At the r²SCAN level, AgCl6IrK2 (space group P-3m1) (+0.5% uniaxial strain parallel to [1-100]) (remark: without LO-TO splitting) shows a highest Γ-point phonon frequency of 318 cm⁻¹.

According to MACE-MPA-0 (machine-learned potential), CoGdGe3 (space group Fmm2) has a mean atomic volume of 18.0 Å3/atom.

At the r2SCAN+SOC level, AlGaLa6Tl4 (space group C2/m) shows a formation energy of -0.55 eV per atom.

At the GGA-PBEsol level, BeSeSnTe (space group P63mc) (remark: doubtful: the gap is so narrow that the bands may be inverted) shows a hole effective mass (harmonic mean over directions) of 0.331 m₀.

At the r²SCAN level, CdPbAs2 (space group I-42d) (remark: metallic, and in good metals electrons carry most of the heat; the lattice part leaves out scattering by electrons, so may be too high) shows a frequency of the lowest Γ-point optical mode (negative values denote imaginary frequencies) of 37.68 cm⁻¹, a directionally averaged lattice thermal conductivity κL at room temperature of 8.620 W/(m·K), a κph(300 K) perpendicular to the c axis of 8.339 W/(m·K), a c-axis component of the lattice thermal conductivity tensor at room temperature of 9.182 W/(m·K) and an isotropic average of the lattice thermal conductivity tensor at room temperature in the absence of isotopic disorder of 8.730 W/(m·K).

According to GGA-PBEsol, AgMo4TaW2 (space group P4/mmm) (remark: without LO-TO splitting) has a highest Γ-point phonon frequency of 241 cm⁻¹.

At the r²SCAN level, Ti2SbP (space group P63/mmc) (on the lattice of Zr2SbP) (remark: doubtful) shows a ρph(300 K) in the ab plane of 72.39 μΩ-cm, a phonon resistivity ρph parallel to c at room temperature of 62.85 μΩ-cm, an e-ph coupling constant of 0.208 and a conduction-electron mean free path at room temperature of 5.873 nm.

At the r2SCAN+D3(BJ) level, Br3Ga2H2I (space group P3m1) shows a crystallographic density Dx of 5.188 g/cm3, a mean distance to the closest neighbouring atom of 2.472 Å, a cell length a of 3.449 Å, a unit-cell parameter c of 15.79 Å and an average distance from the Ga site to its 3 nearest neighbors of 2.029 Å.